Calculations on lead on the aluminum site (next to 8 Al and 4 Cu) in CuAl$_{7}$ [Cm] (1 in 42) with r²SCAN yield an a of 5.586 Å, a lattice parameter b of 18.41 Å, a unit-cell parameter c of 2.820 Å, an average nearest-neighbor distance at the 12-coordinate dopant site of 2.930 Å and a change in average atomic volume of 2.045 %. With r²SCAN, we obtain for Ni$_{6}$Cu$_{3}$Sn$_{2}$Sb [P$\bar{3}$m1] an a of 4.189 Å and a unit-cell parameter c of 10.24 Å. With HSE, we obtain for ordered Cd$_{0.2}$Hg$_{0.4}$Zn$_{0.4}$Te [R3m] an a of 4.521 Å, a unit-cell parameter c of 55.53 Å, a volumetric mass density of 6.501 g/cm3, a mean NN distance of 2.735 Å and a smallest interatomic separation of 2.660 Å. Calculations on gallium on the aluminum site in Ta$_{2}$MoAlN$_{2}$ [P4/nmm] (1 in 8) with r²SCAN yield an a of 3.068 Å, a unit-cell parameter c of 15.57 Å, a mean shortest interatomic distance from the doping site of 2.482 Å and a change in average atomic volume of 0.235 %.